First-principles data

Calculations on the band of the O-H stretch of hydrogen-bonded OH bonded to Si (one mode per cell) at the reacting site before the step O-H* + O-HfI3* → (O)2HfI2* + HI (earlier: HfI4 binds at O-H and loses I as HI) on amorphous SiO2 with 4.1 OH per nm² (1.5 nm² cell) with DFT-PBEsol (remark: such values missed their lab check in r2SCAN+rVV10; one small patch, and a learned potential made the glass) yield a harmonic wavenumber of 3326 cm-1.